First-principles data

Crystal; Symmetry; Case; Functional; Remark; Result
C1 Nb4 P3; Pmmm, no. 47; 20 GPa; PW91; -; DOS within ~0.2 eV of E_F 0.513 states/eV per atom
C1 N3 V1 W3; P3m1, no. 156; -; WC; doubtful: it includes the strain energy of another functional's geometry; formation enthalpy -0.49 eV/atom
Hg4 Se3 Te1; P3m1, no. 156; -; DFT-LDA; -; lowest ω_opt(Γ) (< 0 if imaginary) 16.93 cm⁻¹
Ge1 O4 Zr1; Cmmm, no. 65; -; PBE+U; -; lowest ω_opt(Γ) (< 0 if imaginary) 118.2 cm⁻¹
Al1 B2 P3; P3m1, no. 156; uniaxial strain ε = -1% along [0001]; DFT (PBE); -; mean transverse normal strain 0.161 %
Co2 Cu1; I4/mmm, no. 139; -; DFT-LDA; -; net magnetic moment μ 1.05 μB/atom
LuNbO4 (lutetium niobate); P2/c, no. 13; -; DFT (PBEsol); -; volume 11.6 Å³/atom
MgZnO2; P3m1; +1% biaxial strain in the (0001) plane; PW91; -; volume 12.4 Å³/atom
Ag1 Al2 Co2; R-3m, no. 166; -; DFT-LDA; -; net magnetic moment μ 0.44 μB/atom
WMo3S8; Imm2; -; PBE+D3(BJ); -; harmonic average of the effective mass of holes over crystal directions 0.692 m0
tetragonal tungsten trioxide; P4/nmm, no. 129; under biaxial strain of +1.6% in the (001) plane; WC; without LO-TO splitting; maximum zone-center phonon frequency (no LO-TO splitting) 981 cm⁻¹
Mo1 O9 Re2; P4/mmm, no. 123; under biaxial strain of +1.2% in the (001) plane; DFT (PBE); -; volume 14.0 Å³/atom
Ge2 Sc2 Te5; P-3m1, no. 164; uniaxial strain ε = -4.5% along [1-100]; rev-vdW-DF2; -; computed VBM–CBM gap 0.27 eV
GdPt2Sn2; P4/nmm; -; PBE+U; -; net magnetic moment μ 0.00 μB/atom
Al1 Cu1 Mn1 Zn1; P4mm, no. 99; -; PET-OMat-S (machine-learned potential); -; formation enthalpy -0.16 eV/atom
Al1 As1 In2 Sb2; F222, no. 22; under biaxial strain of -3% in the (001) plane; DFT-LDA; -; DOS within ~0.2 eV of E_F 0.407 states/eV per atom